DFT results

According to DFT (r2SCAN), InNi2Sc2 (space group Cmmm) has a σ_abs/V for a small spherical nanoparticle in water at λ = 400–700 nm of 17 μm²/μm³ and a σ_abs/V for a small spherical nanoparticle in water at λ = 700–1350 nm of 5.8 μm²/μm³.
At the DFT (r2SCAN) level, CaAl2O4 (space group P21/m) shows a hole effective mass along the a axis of 0.57 m0 and a hole effective mass along the b axis of 1.7 m0.
According to r2SCAN+rVV10, Hg3TeCl4 (space group Pbca) has a first-neighbor distance r(Hg–Cl) of 2.39 Å and a first-neighbor distance r(Hg–Te) of 2.66 Å.
According to r2SCAN+SOC, RbAg2Hg2F7 (space group Immm) has a valence-band spin splitting of 0.00 meV, a spin-splitting parameter α of the valence band of 0.00 eV Å, a conduction-band spin splitting Δc of 0.00 meV and a SOC-induced spin-splitting parameter α (conduction band) of 0.00 eV Å.
According to DFT (r2SCAN), Ca2CoZnN (space group P4/mmm) has a (ρλ)_max (worst transport axis) of 18.9 ×10⁻¹⁶ Ω m².
At the DFT (r2SCAN) level, Al3Mg4 (space group P6/mmm) shows a reflectivity (450 nm) of 83 %, a reflectivity (550 nm) of 88 %, a reflectivity (633 nm) of 88 % and a reflectivity (650 nm) of 88 %.
According to DFT (r2SCAN), MgHfZr2 (space group R3m) has a free-carrier plasma frequency of 3.89 eV, a square root of the mean-square Fermi velocity of 3.40 ×10⁵ m/s, a resistivity–mean free path product (ρλ) of 11.7 ×10⁻¹⁶ Ω m², a ħω_p,min of 2.17 eV, a Drude plasma energy (maximum over directions) of 4.51 eV and a ρλ product along the best axis of 8.89 ×10⁻¹⁶ Ω m².
At the r2SCAN+rVV10 shifted to the HSE06 gap level, Sr8AsP3Cl4 (space group R-3m) shows a refractive index for 589 nm light polarised normal to the c axis of 2.63 and a c-axis refractive index at 589 nm of 2.48.